Calculated properties

diamond cubic Si, In_Si-C_Si, charge 0, spin 1/2, about Cs symmetry, nucleus: Si with 4 Si at 2.36 Å, 3.78 Å from the atom with the most spin, mean of 2 alike, the lower in isotropic coupling's size of 2 such
functional: HSE06 hybrid DFT
remark: the cell is far too small for this state; the isotropic part lacks core polarization
isotropic ²⁹Si hyperfine coupling a: -2.10 MHz
axial ²⁹Si hyperfine coupling b (A∥ = a + 2b): -2.31 MHz